DFT results

CsHF₂ (R3̄m, #166)
functional: DFT (PBEsol)
second-order elastic constant C33: 25.15 GPa
second-order elastic constant C44: 1.01 GPa
Hill-averaged Poisson ratio: 0.428

Cd3ZnTe4 (R3m)
functional: DFT (PBEsol)
V/N: 33 Å3/atom